formula  symmetry  system  functional  result
rhombohedral Pd3Si2  R-3m, #166  +2.4% biaxial strain in the (0001) plane, other dimensions held  r2SCAN meta-GGA  mean NN distance 2.485 Å; smallest first-neighbour distance of palladium 2.453 Å; maximum distance from Pd to its first-shell neighbors 2.958 Å
tetragonal Tl2HgSiSe4  I-42m, #121  +3.6% shear strain between [110] and [001]  HSE06 hybrid DFT  mean NN distance 2.608 Å; smallest first-neighbour distance of thallium 3.352 Å; maximum distance from Tl to its first-shell neighbors 4.121 Å
SrO  P42/mnm  on the lattice of BaO  HSE06 hybrid DFT  mean NN distance 2.527 Å; average Sr-site bond length (4 nearest neighbors) 2.561 Å
trigonal ordered Ge0.75Si0.25  P3m1, #156  +2% biaxial strain in the (0001) plane, other dimensions held  r2SCAN meta-GGA  mean NN distance 2.444 Å; smallest first-neighbour distance of germanium 2.427 Å; maximum distance from Ge to its first-shell neighbors 2.484 Å
tetragonal Ca2AgY  P4mm, #99  on the lattice of Ca2MgY  r2SCAN meta-GGA  mean NN distance 3.343 Å; average Ag-site bond length (12 nearest neighbors) 3.422 Å
cubic Ba2YSbO6  Fm-3m, #225  on the lattice of Ba2ScSbO6  r2SCAN meta-GGA  mean NN distance 2.165 Å; average Y-site bond length (6 nearest neighbors) 2.161 Å
B1 CdSe  -  +2.4% biaxial strain in the (110) plane, other dimensions held  r2SCAN meta-GGA  mean NN distance 2.877 Å; smallest first-neighbour distance of cadmium 2.877 Å; maximum distance from Cd to its first-shell neighbors 2.911 Å
rhombohedral ordered In0.5Ga0.5S  R3m, #160  on the lattice of InGaSe2  r2SCAN+D3(BJ)  mean NN distance 2.478 Å; average S-site bond length (3 nearest neighbors) 2.478 Å
orthorhombic HgCd3Se2Te2  Amm2, #38  on the lattice of PbCd3Se2Te2  r2SCAN meta-GGA  mean NN distance 2.732 Å; average Hg-site bond length (4 nearest neighbors) 2.818 Å
trigonal MgCd2Zn5S8  P3m1, #156  on the lattice of MgCd2Zn5Se8  r2SCAN meta-GGA  mean NN distance 2.479 Å; average S-site bond length (4 nearest neighbors) 2.522 Å
Au3NbSe2Te2  Cmm2  on the lattice of Ag3NbSe2Te2  r2SCAN meta-GGA  mean NN distance 2.603 Å; average Au-site bond length (4 nearest neighbors) 2.696 Å
tetragonal Cd2Zr2Zn  I4/mmm, #139  on the lattice of Mg2Zr2Zn  r2SCAN meta-GGA  mean NN distance 2.978 Å; average Cd-site bond length (12 nearest neighbors) 3.130 Å
rhombohedral LuFClI  R3m, #160  on the lattice of LaFClI  rVV10  mean NN distance 2.768 Å; average Lu-site bond length (3 nearest neighbors) 2.462 Å
β′-MoO3  -  +2% biaxial strain in the (001) plane, other dimensions held  DFT (PBEsol)  mean NN distance 1.766 Å; smallest first-neighbour distance of molybdenum 1.736 Å; maximum distance from Mo to its first-shell neighbors 2.214 Å
tetragonal AgGa2AsTe2  I-4m2, #119  -  r2SCAN meta-GGA  mean NN distance 2.588 Å; lattice constant a 4.195 Å; cell length c 19.00 Å; average Ga-site bond length (4 nearest neighbors) 2.567 Å
rhombohedral Mg4HgS2Se3  R3m, #160  +2.4% shear strain between [11-20] and [0001]  HSE06 hybrid DFT  mean NN distance 2.514 Å; smallest first-neighbour distance of selenium 2.548 Å; maximum distance from Se to its first-shell neighbors 2.648 Å
hexagonal AgCu2Ga  P-6m2, #187  on the lattice of AgCu2Al  r2SCAN meta-GGA  mean NN distance 2.600 Å; average Ga-site bond length (12 nearest neighbors) 2.654 Å
tetragonal Al2SiTe  I-42d, #122  +2.25% shear strain between [001] and [100]  HSE06 hybrid DFT  mean NN distance 2.503 Å; smallest first-neighbour distance of tellurium 2.729 Å; maximum distance from Te to its first-shell neighbors 2.752 Å
Ba4Bi2O  I4mm  on the lattice of Sr4Bi2O  r2SCAN meta-GGA  mean NN distance 2.888 Å; average Ba-site bond length (first coordination sphere) 3.316 Å
rhombohedral Mo2TiTe6  R-3, #148  on the lattice of Hf2TiTe6  r2SCAN+rVV10  mean NN distance 2.802 Å; average Mo-site bond length (6 nearest neighbors) 2.803 Å
tetragonal LiAgIn2S4  I-4, #82  on the lattice of LiAgGa2S4  r2SCAN meta-GGA  mean NN distance 2.329 Å; average In-site bond length (4 nearest neighbors) 2.412 Å
ScZrRuCo  F-43m  on the lattice of ScZrRuIr  r2SCAN meta-GGA  mean NN distance 2.804 Å; average Co-site bond length (8 nearest neighbors) 2.804 Å
rhombohedral AgCu  R-3m, #166  on the lattice of PtCu  r2SCAN meta-GGA  mean NN distance 2.646 Å; average Ag-site bond length (12 nearest neighbors) 2.681 Å
MgMn2O3  Immm  on the lattice of MgCu2O3  r2SCAN meta-GGA  mean NN distance 2.012 Å; average Mn-site bond length (4 nearest neighbors) 2.113 Å
rhombohedral Hg2Zn3S4Se  R3m, #160  on the lattice of Cd2Zn3S4Se  r2SCAN meta-GGA  mean NN distance 2.386 Å; average Hg-site bond length (4 nearest neighbors) 2.536 Å
Rb6Au4BrCl  I4/mmm  on the lattice of Cs6Au4BrCl  r2SCAN meta-GGA  mean NN distance 3.670 Å; average Rb-site bond length (first coordination sphere) 3.881 Å
half-Heusler LiMgSb  F-43m  on the lattice of LiMgBi  DFT (PBEsol)  mean NN distance 2.922 Å; average Sb-site bond length (8 nearest neighbors) 2.922 Å
Na4InI5  Immm  on the lattice of Na4AgI5  HSE06 hybrid DFT  mean NN distance 3.154 Å; average In-site bond length (6 nearest neighbors) 3.322 Å
triclinic Pb2GeO4  P1, #1  on the lattice of SnPb2O4  r2SCAN+rVV10  mean NN distance 1.997 Å; average Ge-site bond length (first coordination sphere) 1.919 Å
tetragonal MgAu3  I4/mmm, #139  on the lattice of TiAu3  r2SCAN meta-GGA  mean NN distance 2.839 Å; average Mg-site bond length (12 nearest neighbors) 2.892 Å
hexagonal BaGeSb  P-6m2, #187  on the lattice of BaGeAs  r2SCAN meta-GGA  mean NN distance 2.956 Å; average Sb-site bond length (3 nearest neighbors) 2.649 Å
fcc Ir  Fm-3m  +1.6% biaxial strain in the (111) plane, other dimensions held  r2SCAN meta-GGA  mean NN distance 2.734 Å; smallest first-neighbour distance of iridium 2.734 Å; maximum distance from Ir to its first-shell neighbors 2.762 Å